Computed values

We ran PBEsol on tetragonal NbO<sub>2</sub> [P4<sub>2</sub>/mnm, #136] (at the lattice parameters of IrO<sub>2</sub>) and found that its density of states within about 0.2 eV of the Fermi level is 0.735 states/eV per atom.
When MnP-type FeP [Pnma, #62] (under biaxial strain of +3% in the (010) plane, other dimensions fixed) is calculated with PBEsol (remark: doubtful), the density of states within about 0.2 eV of the Fermi level is 0.202 states/eV per atom.